Relaxed structures from a DFT study of EtOH adsorbed on bare Re(0001)

They can include metastable forms and reference structures, such as a clean host or a free molecule. Learned potentials proposed many of the starting structures, and made any amorphous part.

A slab (C2H6ORe64), relaxed in r2SCAN+rVV10 with the first 32 atoms held:
73
Lattice="11.0061 0 0 -5.503 9.5315 0 0 0 28" pbc="T T F"
Re 0 1.589 5
Re 2.752 1.589 5
Re 5.503 1.589 5
Re 8.255 1.589 5
Re -1.376 3.971 5
Re 1.376 3.971 5
Re 4.127 3.971 5
Re 6.879 3.971 5
Re -2.752 6.354 5
Re 0 6.354 5
Re 2.752 6.354 5
Re 5.503 6.354 5
Re -4.127 8.737 5
Re -1.376 8.737 5
Re 1.376 8.737 5
Re 4.127 8.737 5
Re 1.376 0.794 7.226
Re 4.127 0.794 7.226
Re 6.879 0.794 7.226
Re 9.63 0.794 7.226
Re 0 3.177 7.226
Re 2.752 3.177 7.226
Re 5.503 3.177 7.226
Re 8.255 3.177 7.226
Re -1.376 5.56 7.226
Re 1.376 5.56 7.226
Re 4.127 5.56 7.226
Re 6.879 5.56 7.226
Re -2.752 7.943 7.226
Re 0 7.943 7.226
Re 2.752 7.943 7.226
Re 5.503 7.943 7.226
Re 0.007 1.586 9.527
Re 2.74 1.585 9.525
Re 5.501 1.589 9.514
Re 8.249 1.588 9.511
Re -1.379 3.974 9.511
Re 1.373 3.976 9.513
Re 4.125 3.975 9.513
Re 6.875 3.973 9.52
Re -2.753 6.355 9.512
Re -0.003 6.357 9.518
Re 2.749 6.356 9.519
Re 5.499 6.355 9.515
Re -1.377 8.739 9.517
Re 1.373 8.739 9.52
Re 4.121 8.737 9.512
Re -4.13 8.751 9.53
Re 4.137 0.792 11.599
Re 6.879 0.793 11.61
Re 9.616 0.79 11.591
Re -0.008 3.191 11.596
Re 2.766 3.187 11.589
Re 5.504 3.175 11.608
Re 8.25 3.178 11.602
Re -1.378 5.562 11.607
Re 1.379 5.563 11.605
Re 4.127 5.561 11.615
Re 6.88 5.561 11.611
Re -2.743 7.925 11.598
Re 0.001 7.942 11.607
Re 2.755 7.942 11.609
Re 5.502 7.923 11.595
Re 1.369 0.798 11.676
O 1.383 0.736 13.981
H 0.089 3.112 14.055
H -3.925 9.326 14.097
H 10.328 0.736 14.305
C 0.238 1.088 14.803
C 0.222 2.575 15.007
H 1.153 2.924 15.455
H -0.618 2.856 15.644
H 0.341 0.561 15.755

A slab (C2H6ORe64), relaxed in r2SCAN+rVV10 with the first 32 atoms held:
73
Lattice="11.0061 0 0 -5.503 9.5315 0 0 0 28" pbc="T T F"
Re 0 1.589 5
Re 2.752 1.589 5
Re 5.503 1.589 5
Re 8.255 1.589 5
Re -1.376 3.971 5
Re 1.376 3.971 5
Re 4.127 3.971 5
Re 6.879 3.971 5
Re -2.752 6.354 5
Re 0 6.354 5
Re 2.752 6.354 5
Re 5.503 6.354 5
Re -4.127 8.737 5
Re -1.376 8.737 5
Re 1.376 8.737 5
Re 4.127 8.737 5
Re 1.376 0.794 7.226
Re 4.127 0.794 7.226
Re 6.879 0.794 7.226
Re 9.63 0.794 7.226
Re 0 3.177 7.226
Re 2.752 3.177 7.226
Re 5.503 3.177 7.226
Re 8.255 3.177 7.226
Re -1.376 5.56 7.226
Re 1.376 5.56 7.226
Re 4.127 5.56 7.226
Re 6.879 5.56 7.226
Re -2.752 7.943 7.226
Re 0 7.943 7.226
Re 2.752 7.943 7.226
Re 5.503 7.943 7.226
Re 0.005 1.585 9.525
Re 2.739 1.583 9.527
Re 5.502 1.589 9.513
Re 8.25 1.588 9.51
Re -1.378 3.974 9.512
Re 1.373 3.975 9.515
Re 4.125 3.975 9.514
Re 6.876 3.973 9.519
Re -2.753 6.354 9.512
Re -0.002 6.356 9.518
Re 2.749 6.355 9.519
Re 5.499 6.356 9.516
Re -1.377 8.737 9.517
Re 1.374 8.738 9.519
Re 4.122 8.736 9.513
Re -4.13 8.751 9.529
Re 4.142 0.792 11.597
Re 6.879 0.794 11.609
Re 9.616 0.79 11.59
Re -0.007 3.189 11.598
Re 2.769 3.188 11.592
Re 5.504 3.175 11.608
Re 8.25 3.178 11.602
Re -1.377 5.562 11.607
Re 1.38 5.561 11.606
Re 4.127 5.561 11.616
Re 6.881 5.56 11.609
Re -2.741 7.926 11.598
Re 0.001 7.941 11.609
Re 2.753 7.941 11.609
Re 5.504 7.927 11.596
Re 1.372 0.801 11.674
O 1.414 0.738 13.975
H -0.024 3.038 14.046
H 2.142 0.11 14.092
H 2.416 2.535 14.316
C 1.658 1.907 14.804
C 0.366 2.648 14.999
H -0.401 2.003 15.429
H 0.526 3.51 15.649
H 2.057 1.554 15.758

A slab (C2H6ORe64), relaxed in r2SCAN+rVV10 with the first 32 atoms held:
73
Lattice="11.0061 0 0 -5.503 9.5315 0 0 0 28" pbc="T T F"
Re 0 1.589 5
Re 2.752 1.589 5
Re 5.503 1.589 5
Re 8.255 1.589 5
Re -1.376 3.971 5
Re 1.376 3.971 5
Re 4.127 3.971 5
Re 6.879 3.971 5
Re -2.752 6.354 5
Re 0 6.354 5
Re 2.752 6.354 5
Re 5.503 6.354 5
Re -4.127 8.737 5
Re -1.376 8.737 5
Re 1.376 8.737 5
Re 4.127 8.737 5
Re 1.376 0.794 7.226
Re 4.127 0.794 7.226
Re 6.879 0.794 7.226
Re 9.63 0.794 7.226
Re 0 3.177 7.226
Re 2.752 3.177 7.226
Re 5.503 3.177 7.226
Re 8.255 3.177 7.226
Re -1.376 5.56 7.226
Re 1.376 5.56 7.226
Re 4.127 5.56 7.226
Re 6.879 5.56 7.226
Re -2.752 7.943 7.226
Re 0 7.943 7.226
Re 2.752 7.943 7.226
Re 5.503 7.943 7.226
Re 0.008 1.584 9.528
Re 2.74 1.585 9.524
Re 5.501 1.59 9.514
Re 8.25 1.589 9.512
Re -1.379 3.974 9.513
Re 1.374 3.975 9.512
Re 4.124 3.975 9.514
Re 6.875 3.973 9.52
Re -2.753 6.354 9.512
Re -0.003 6.356 9.52
Re 2.748 6.355 9.519
Re 5.498 6.355 9.514
Re -1.378 8.737 9.516
Re 1.373 8.738 9.519
Re 4.122 8.735 9.512
Re -4.131 8.75 9.528
Re 4.142 0.795 11.596
Re 6.879 0.794 11.61
Re 9.61 0.801 11.591
Re -0.012 3.191 11.594
Re 2.759 3.186 11.595
Re 5.502 3.177 11.608
Re 8.255 3.178 11.61
Re -1.376 5.559 11.611
Re 1.376 5.557 11.607
Re 4.125 5.558 11.613
Re 6.88 5.557 11.605
Re -2.74 7.929 11.594
Re 0.002 7.941 11.608
Re 2.752 7.943 11.605
Re 5.498 7.93 11.596
Re 1.378 0.792 11.678
O 1.385 0.854 13.957
H 0.577 1.308 14.233
H 5.653 7.917 14.165
H -3.01 8.749 14.388
C -3.833 9.29 14.863
C 5.977 8.405 15.095
H 5.13 8.968 15.494
H 2.038 0.195 15.796
H 6.23 7.615 15.804

A slab (C2H6ORe64), relaxed in r2SCAN+rVV10 with the first 32 atoms held:
73
Lattice="11.0061 0 0 -5.503 9.5315 0 0 0 28" pbc="T T F"
Re 0 1.589 5
Re 2.752 1.589 5
Re 5.503 1.589 5
Re 8.255 1.589 5
Re -1.376 3.971 5
Re 1.376 3.971 5
Re 4.127 3.971 5
Re 6.879 3.971 5
Re -2.752 6.354 5
Re 0 6.354 5
Re 2.752 6.354 5
Re 5.503 6.354 5
Re -4.127 8.737 5
Re -1.376 8.737 5
Re 1.376 8.737 5
Re 4.127 8.737 5
Re 1.376 0.794 7.226
Re 4.127 0.794 7.226
Re 6.879 0.794 7.226
Re 9.63 0.794 7.226
Re 0 3.177 7.226
Re 2.752 3.177 7.226
Re 5.503 3.177 7.226
Re 8.255 3.177 7.226
Re -1.376 5.56 7.226
Re 1.376 5.56 7.226
Re 4.127 5.56 7.226
Re 6.879 5.56 7.226
Re -2.752 7.943 7.226
Re 0 7.943 7.226
Re 2.752 7.943 7.226
Re 5.503 7.943 7.226
Re 0.007 1.583 9.524
Re 2.741 1.584 9.524
Re 5.502 1.588 9.514
Re 8.25 1.588 9.513
Re -1.378 3.974 9.512
Re 1.375 3.974 9.512
Re 4.126 3.974 9.514
Re 6.876 3.972 9.519
Re -2.753 6.355 9.514
Re -0.002 6.355 9.519
Re 2.749 6.355 9.52
Re 5.499 6.353 9.513
Re -1.376 8.737 9.516
Re 1.374 8.738 9.519
Re 4.123 8.736 9.513
Re -4.13 8.75 9.528
Re 4.142 0.795 11.595
Re 6.881 0.793 11.61
Re 9.616 0.793 11.596
Re -0.011 3.189 11.592
Re 2.764 3.188 11.592
Re 5.506 3.177 11.609
Re 8.255 3.175 11.607
Re -1.375 5.559 11.61
Re 1.378 5.558 11.608
Re 4.127 5.56 11.616
Re 6.877 5.558 11.609
Re -2.747 7.927 11.597
Re 0.002 7.941 11.606
Re 2.755 7.941 11.61
Re 5.497 7.923 11.594
Re 1.375 0.797 11.674
O 1.377 0.71 13.948
H 0.619 0.143 14.155
H 0.457 2.508 14.46
H 2.227 2.452 14.528
C 1.316 1.901 14.774
C 1.248 1.527 16.232
H 2.11 0.924 16.518
H 0.337 0.965 16.451
H 1.235 2.43 16.843

A slab (C2H6ORe64), relaxed in rev-vdW-DF2 with the first 32 atoms held:
73
Lattice="11.06 0 0 -5.53 9.5782 0 0 0 28.1372" pbc="T T F"
Re 0 1.597 5.024
Re 2.765 1.597 5.024
Re 5.53 1.597 5.024
Re 8.295 1.597 5.024
Re -1.383 3.99 5.024
Re 1.383 3.99 5.024
Re 4.147 3.99 5.024
Re 6.913 3.99 5.024
Re -2.766 6.385 5.024
Re 0 6.385 5.024
Re 2.766 6.385 5.024
Re 5.53 6.385 5.024
Re -4.147 8.78 5.024
Re -1.383 8.78 5.024
Re 1.383 8.78 5.024
Re 4.147 8.78 5.024
Re 1.383 0.798 7.261
Re 4.147 0.798 7.261
Re 6.913 0.798 7.261
Re 9.677 0.798 7.261
Re 0 3.193 7.261
Re 2.765 3.193 7.261
Re 5.53 3.193 7.261
Re 8.295 3.193 7.261
Re -1.383 5.587 7.261
Re 1.383 5.587 7.261
Re 4.147 5.587 7.261
Re 6.913 5.587 7.261
Re -2.766 7.982 7.261
Re 0 7.982 7.261
Re 2.765 7.982 7.261
Re 5.53 7.982 7.261
Re 0.007 1.592 9.566
Re 2.754 1.59 9.57
Re 5.53 1.596 9.557
Re 8.292 1.595 9.555
Re -1.383 3.993 9.556
Re 1.381 3.993 9.559
Re 4.147 3.993 9.558
Re 6.911 3.991 9.562
Re -2.765 6.384 9.556
Re -0.001 6.386 9.562
Re 2.764 6.385 9.563
Re 5.527 6.386 9.559
Re -4.149 8.793 9.572
Re -1.383 8.779 9.56
Re 1.382 8.78 9.562
Re 4.144 8.778 9.557
Re 9.664 0.794 11.647
Re 2.782 3.203 11.65
Re 1.38 0.804 11.725
Re 4.164 0.795 11.653
Re 6.914 0.796 11.665
Re -0.006 3.203 11.653
Re 5.532 3.19 11.663
Re 8.294 3.192 11.657
Re -1.382 5.587 11.663
Re 1.387 5.586 11.663
Re 4.149 5.586 11.67
Re 6.916 5.585 11.664
Re -2.753 7.963 11.654
Re 0.002 7.979 11.664
Re 2.768 7.979 11.664
Re 5.532 7.964 11.653
O 1.44 0.702 14.04
H 2.19 0.076 14.12
H -0.034 2.978 14.188
H 2.431 2.516 14.4
C 1.688 1.861 14.896
C 0.387 2.583 15.134
H -0.364 1.917 15.582
H 2.119 1.489 15.838
H 0.553 3.444 15.798

A slab (C2H6ORe64), relaxed in vdW-DF2 with the first 32 atoms held:
73
Lattice="11.3362 0 0 -5.6681 9.8175 0 0 0 28.84" pbc="T T F"
Re 0 1.637 5.15
Re 2.835 1.637 5.15
Re 5.668 1.637 5.15
Re 8.503 1.637 5.15
Re -1.417 4.09 5.15
Re 1.417 4.09 5.15
Re 4.251 4.09 5.15
Re 7.085 4.09 5.15
Re -2.835 6.545 5.15
Re 0 6.545 5.15
Re 2.835 6.545 5.15
Re 5.668 6.545 5.15
Re -4.251 8.999 5.15
Re -1.417 8.999 5.15
Re 1.417 8.999 5.15
Re 4.251 8.999 5.15
Re 1.417 0.818 7.443
Re 4.251 0.818 7.443
Re 7.085 0.818 7.443
Re 9.919 0.818 7.443
Re 0 3.272 7.443
Re 2.835 3.272 7.443
Re 5.668 3.272 7.443
Re 8.503 3.272 7.443
Re -1.417 5.727 7.443
Re 1.417 5.727 7.443
Re 4.251 5.727 7.443
Re 7.085 5.727 7.443
Re -2.835 8.181 7.443
Re 0 8.181 7.443
Re 2.835 8.181 7.443
Re 5.668 8.181 7.443
Re 0.009 1.631 9.813
Re 2.821 1.63 9.817
Re 5.668 1.636 9.801
Re 8.5 1.635 9.799
Re -1.418 4.092 9.799
Re 1.416 4.093 9.802
Re 4.25 4.093 9.801
Re 7.083 4.091 9.806
Re -2.835 6.544 9.8
Re -0.001 6.546 9.806
Re 2.832 6.545 9.807
Re 5.665 6.545 9.803
Re -4.252 9.014 9.819
Re -1.417 8.999 9.804
Re 1.416 8.999 9.806
Re 4.248 8.998 9.801
Re 4.268 0.815 11.946
Re 9.905 0.815 11.94
Re -0.006 3.285 11.942
Re 2.85 3.284 11.942
Re -2.822 8.161 11.945
Re 5.669 8.162 11.944
Re 1.415 0.824 12.02
Re 7.086 0.816 11.957
Re 5.67 3.27 11.955
Re 8.502 3.272 11.951
Re -1.415 5.726 11.956
Re 1.421 5.725 11.956
Re 4.251 5.725 11.961
Re 7.089 5.724 11.956
Re 0.002 8.178 11.955
Re 2.838 8.178 11.955
O 1.42 0.664 14.473
H -3.586 9.779 14.593
H 0.007 2.96 14.832
H 2.468 2.423 14.973
C 1.719 1.768 15.428
C 0.43 2.512 15.736
H -0.315 1.842 16.168
H 2.141 1.313 16.325
H 0.635 3.32 16.443
